Calculated properties

crystal	space group	case	theory	remark	result
cyclo[CH2CH2CH2CHCH]* on Si-terminated TaSi2(10-12)	-	-	rev-vdW-DF2	this method missed its lab check on binding energies	harmonic ΔG_ads at 200 °C, 10 Pa 0.33 eV; harmonic ΔG_ads at 300 °C, 10 Pa 0.61 eV; harmonic ΔG_ads at 400 °C, 10 Pa 0.89 eV
C2H2* + O* → CHC* + OH* on Ru(10-11)	-	-	RPBE//rev-vdW-DF2	-	activation barrier with respect to the separately adsorbed reactants 1.36 eV
quartz (SiO2)	P3221, No. 154	N(i)	r2SCAN with HSE06 band edges	a lower state may be missing; a further charge may be stable	lower limit of the stable charge states -3 e
amorphous phase of InGaZnO4 (270 K/ps quench)	-	O atom (bonded to 1 In and 2 Ga; 3.46 Å from the defect) at interstitial H (charge +1; as a hydroxyl; nearest metals Ga at 2.3 Å, Ga at 2.5 Å, In at 3.2 Å, Ga at 3.4 Å and In at 3.5 Å)	r²SCAN	such values missed their lab check; a learned potential made the glass; includes a lasting rearrangement of the glass	¹⁷O quadrupolar coupling constant C_Q 5.46 MHz; EFG tensor asymmetry 0.48
the aqueous cleavage of the Si-F bond of SiF3-F by H3PO4	-	3 further explicit waters, etchant at 1 mol/L, associative path	ωB97M-V/SMD//B3LYP-D4	this method missed its lab check	ΔE_elec of the product complex vs. separated reactants -47.6 kJ mol⁻¹
Zn at the coincidence interface of Ru(0001) with Ti-terminated TiN(111)	-	one solute atom per 1.01 nm², matched at 16:13 surface cells, rotated by 13.9°, TiN strained by 0.3% and 0.3%	RPBE	not checked against measurements; an idealized interface, with no sites tried inside the TiN	energy change on moving the solute from a substitutional site in bulk Ru to the most stable segregation site -0.51 eV
zinc-blende ZnSe	F-43m	Br on Se's site	r²SCAN	-	Bader charge on Br for defect charge state q = +1 -0.58 e
splitting of chemisorbed SiCl3CH3 into adsorbed SiCl2CH3 and a chlorine adatom on Si-terminated WSi2(112) with the tetragonal structure	-	-	r2SCAN+rVV10//rev-vdW-DF2	not checked against measurements	ΔE_r (each adsorbed species calculated separately) -1.46 eV
Co(tmeda)Cl2/SiH2I2 thermal ALD of CoSi2 on Si-terminated CoSi2(111)	-	doses: 10 Pa for 2 s then 100 Pa for 10 s, with 5 s purges, tmeda: tetramethylethylenediamine	a mean-field microkinetic model on r2SCAN+rVV10//rev-vdW-DF2 (worse than guessing on published processes)	this model missed its lab check; growth from the precursor alone may be false; the precursor already loosens a ligand as it lands; the model has no sink for the precursor's carbon, so any that stays limits growth; some by-products' volatility is assumed; saturation is unsure, as dense layers rebuild the surface; no growth of CoSi2; that may be false, as this functional puts deposition too far uphill	net Co deposition per ALD cycle at 100 °C 0.00 atoms/nm²; net Si deposition per ALD cycle at 100 °C 0.00 atoms/nm²; net Co deposition per ALD cycle at 200 °C 0.00 atoms/nm²; net Si deposition per ALD cycle at 200 °C 0.00 atoms/nm²; net Co deposition per ALD cycle at 300 °C 0.021 atoms/nm²; net Si deposition per ALD cycle at 300 °C 0.021 atoms/nm²
β-Ga2O3	-	V(Ga)–Ti(Ga), charge 0, spin 1, on the Ga site with 4 O at a mean 1.84 Å and the Ga site with 4 O at a mean 1.84 Å, about C2h symmetry, nucleus: O with 4 Ga at 1.88 to 2.10 Å, 2.74 Å from the atom with the most spin, mean of 4 alike	HSE06	-	¹⁷O HFC principal value A_ii (lowest in magnitude) 0.22 MHz; ¹⁷O principal hyperfine coupling constant (middle by magnitude) 0.23 MHz; principal component of A(¹⁷O) with the largest absolute value -6.80 MHz; A_iso^core(¹⁷O) 1.81 MHz
diamond cubic Si	Fd-3m	Sb on Si's site next to Se on Si's site, net spin 0 μB at charge +1 and 1 μB at charge 0	HSE06	it has rearranged away from the named sites; such barriers missed their lab check, and real ones can be far lower	non-radiative electron-capture barrier by Marcus theory, starting from charge state +1 0.02 eV
N/Rh(111) penetration TS	-	nitrogen coverage 1.8 nm⁻², connecting the most favorable sites on the surface and at most 2.15 Å beneath it	rev-vdW-DF2	-	maximum atomic displacement d_max in the host 0.32 angstrom; deformation energy E_def of the host lattice 1.22 eV
pseudomorphically strained Al thin film on an adsorbate-free MgO(100) substrate	-	1 ML	r2SCAN+rVV10	-	electronic work function (EWF) 3.72 eV; shortest adlayer–O(substrate) interatomic distance, first adlayer 2.17 angstrom; q_Bader per atom (first layer) 0.09 e; magnitude of the topmost atomic layer's Hirshfeld magnetic moment per atom (spin only) 0.00 μB
isolated neutral Cu–Os atom pair	-	most stable electronic state found, E = 0 for the dissociated atoms	scalar-relativistic r2SCAN	not checked against measurements; lacks spin-orbit coupling, which matters here	V(r = 1.6 Å) 7.079 eV; V(r = 1.8 Å) 1.093 eV; V(r = 2 Å) -1.272 eV; V(r = 2.2 Å) -1.983 eV
amorphous In-Ga oxide (In:Ga = 2:1)	-	O atom (bonded to 1 In and 2 Ga; 3.97 Å from the defect) at interstitial H (charge -1; as H on metal; nearest metals In at 1.9 Å, In at 1.9 Å, Ga at 2.5 Å, Ga at 2.6 Å and In at 3.2 Å)	HSE06 on r2SCAN geometries	such values missed their lab check; a learned potential made the glass; usually not the lowest form at this charge; includes a lasting rearrangement of the glass	¹⁷O quadrupolar coupling constant C_Q 6.15 MHz
TiN(100) (clean surface)	-	ZrCl4 adsorbed on a full inhibitor layer of butanethiol (bound by BuSH → C4H9S* + ½ H2; 5.6 per nm²), slab cell with a surface area of 1.78 nm²	r2SCAN+rVV10	the reference layer relaxed to a lower form	smallest separation between an Zr atom of the molecule and an H atom of an inhibitor 2.93 angstrom; elevation of the precursor's Zr above the highest non-hydrogen atom of the undisturbed layer 3.4 angstrom; net molecular charge in the adsorbed state (Bader partitioning) 0.00 e
CH3CH(CH3)NCHCHNH* dissociation to CH3CH(CH3)NCHCHN* + H* on the NiSi(111) surface exposing both Ni and Si	-	-	harmonic transition-state theory on rev-vdW-DF2	this method missed its lab check on barriers	log10 k_b (s⁻¹ per site, unit coverages) at 300 °C 3.9; log10 of the reaction probability per gas-surface collision at 300 °C 0.0
the Σ9 (7 7 10)/(-1 -1 14)[1-10] asymmetric tilt grain boundary in bcc Mo	-	-	r²SCAN	-	radius of the largest interstitial hole, to the nearest nucleus 2.21 angstrom
a-InGaZnO (In:Ga:Zn = 1:3:2)	-	Ga atom (with a share of the trapped electrons; neighbours O at 1.90, 1.92 and 1.95 Å; nearest metal Ga at 2.40 Å; 1.79 Å from the defect) at an O vacancy holding one H (charge -1; as H on metal; the missing O was bonded to 3 Ga; nearest metals Ga at 1.6 Å, Ga at 1.8 Å, Ga at 2.1 Å, Ga at 3.4 Å and Ga at 3.6 Å)	HSE06 ΔSCF on r2SCAN geometries	not checked against measurements; a learned potential made the glass; metals trap two of the electrons, and in HSE06 such forms are almost never as stable as charge +1; without the cell's charged background, about 0.2 eV higher per unit of positive charge	Ga 2p chemical shift in binding energy, referenced to the average of all Ga sites in the defect-free film -0.63 eV
wurtzite Al0.75Sc0.25N with Lu on 2.08% of the cation sites	-	stress-free, one quasi-random Al35Sc12LuN48 cell	LDA	the same calculation in r2SCAN+rVV10 missed its lab check	ε_∞,⊥ 5.21; ε_∞ parallel to c 5.47
isolated neutral K–Bi atom pair	-	lowest state identified, spin-unrestricted SCF	scalar-relativistic ωB97M-V	unlike r2SCAN's	number of spin-up minus spin-down electrons with the atoms 0.9 Å apart 0.00
amorphous AlOF	-	reaction AlCl* + F* + SiCl4(g) → AlCl2* + SiFCl3(g) at a top Al atom (originally bonded to 4 F and 2 O), in a rebuilt form of the surface, 1.39 nm² cell	rev-vdW-DF2//r2SCAN+rVV10	not checked against measurements; a state may be metastable; one site of one small amorphous model	reaction energy of the ligand's uptake -0.03 eV
aminated monoclinic HfO2(001), with 3.8 bridging NH2 and 3.8 bridging OH per nm², after adsorbing 5.7 HCl per nm²	-	reaction HCl(g) → HCl(surface, split or whole), 1.05 nm² cell	r2SCAN+rVV10	not checked against measurements; a rebuilt layer, which a real surface needn't reach; the starting surface has a lower form	integral reaction energy at this coverage, averaged from zero coverage -1.52 eV; mean energy of reaction for raising the coverage from 3.8 per nm² to this value -0.81 eV
the gas-phase dissociative electron attachment e⁻ + Si(O)HBr → SiOBr + H⁻	-	-	B2GP-PLYP-D3(BJ)//ωB97X-D3(BJ)	not checked against measurements	thermodynamic threshold (T = 0 K) 2.88 eV